formula & symmetry & system & functional & result \\
\hline
Zn$_{3}$In$_{2}$Se$_{6}$ & R3 & - & MACE-MPA-0 (machine-learned potential) & heat of formation -0.6 eV/atom \\
C6H14Cl4CoAs2 & P21/c & - & B1WC & largest atomic spin magnetic moment 2.558 μB \\
ordered Ge$_{0.875}$Si$_{0.125}$ & P$\bar{4}$m2 & (001) biaxial strain, ε = -2.4% & GW (G0W0 from PBE) & calculated energy band gap 0.6 eV \\
NaCuSe & P6$_{3}$/mmc & - & BEEF-vdW & Hill-averaged shear modulus G$_{H}$ 20.25 GPa; Hill-averaged Young's modulus 52.05 GPa; elastic constant C$_{11}$ 108.0 GPa; elastic constant C$_{12}$ 50.74 GPa; elastic constant C$_{13}$ 15.21 GPa; elastic constant C$_{33}$ 41.69 GPa \\